Computed values

* the reaction Me-amd* → CH3NC(CH3)NCH2* + H* on Ru(10-15), Me-amd: N,N'-dimethylacetamidinate: harmonic transition-state theory on r²SCAN+rVV10//rev-vdW-DF2 (remark: the same calculation in rev-vdW-DF2 missed its lab check on barriers) log10 of the forward rate constant in s⁻¹ at 200 °C 7.0, log10 of the forward rate constant in s⁻¹ at 300 °C 8.1, log10 of the forward rate constant in s⁻¹ at 400 °C 8.8, log10 of the reverse reaction rate per site in s⁻¹ at unit coverages and 300 °C 5.3